Simulation summary

NiAg2CuO4 (P2/m), -1% biaxial strain in the (001) plane; r2SCAN; DOS within ~0.2 eV of EF: 0.279 states/eV per atom; spin polarisation of the electronic states near the Fermi level: 7.95 %; largest single-site spin moment (m_max): 0.870 μ_B; energy relative to the unstrained structure: 2.258 meV/atom; mean in-plane normal stress in the tension-positive convention: -2.884 GPa